DFT results

At the r2SCAN+rVV10 level, tetragonal K6Po2Te (space group P4/nmm) shows an E_f of -1.11 eV atom⁻¹.
At the DFT (r2SCAN) level, Ti4SiC3 MAX phase shows a theoretical E_g of 0.00 eV.